{"compound": "TlSb31O48", "space_group": "P1", "method": "r²SCANh", "calculated density [g cm⁻³]": 5.76, "energy above the convex hull of competing phases [meV/atom]": 41}
{"compound": "Sn14Ni16Zr15Sb2", "space_group": "I-42m", "method": "DFT-r2SCAN", "remark": "the magnetic order is undecided", "total magnetic moment per atom [Bohr magnetons per atom]": 0.01}